Compound & System & Method & Remark & Isotropic ²⁹Si hyperfine coupling a [MHz] & Axial ²⁹Si hyperfine coupling b (A∥ = a + 2b) [MHz] \\
\hline
silicon & Zn_Si–Cu_i pair, charge 0, spin 1/2, about Cs symmetry, nucleus: Si with 4 Si at 2.35 to 2.36 Å, 3.81 Å from the atom with the most spin, mean of 2 alike & r2SCAN on HSE06 geometries & the isotropic part lacks core polarization & -7.80 & -2.43 \\